Q: What does DFT (r2SCAN) give for the 193Ir Mössbauer spectrum of MgIrGa in P-6m2?
A: The iridium isomer shift referenced to metallic iridium is 0.04 mm/s.

Q: What does DFT (r2SCAN) give for recoil-free γ-ray resonance absorption by iridium-193 in Al3 Ir1 Pd2 Sc3 in P-62m?
A: The iridium isomer shift referenced to metallic iridium is 1.54 mm/s.

Q: What does DFT (r2SCAN) give for recoil-free γ-ray resonance absorption by iridium-193 in Ag1 Cr1 Ir1 O6 in P-31c?
A: The iridium isomer shift referenced to metallic iridium is 0.64 mm/s.

Q: What does DFT (r2SCAN) give for the 193Ir Mössbauer spectrum of LiIr in P-6m2?
A: The iridium isomer shift referenced to metallic iridium is 1.31 mm/s.